{"compound": "amorphous InGaZnO4 (cooled at 3 K/ps)", "system": "O atom (bonded to 2 In, 1 Ga and 1 Zn; 3.14 Å from the defect) at an O vacancy (charge +2; the missing O was bonded to 3 In; nearest metals In at 1.9 Å, In at 2.3 Å, In at 2.3 Å, Ga at 3.0 Å and Ga at 3.5 Å)", "method": "HSE06 on r2SCAN geometries", "remark": "such values missed their lab check; a learned potential made the glass", "¹⁷O C_Q [MHz]": 2.24}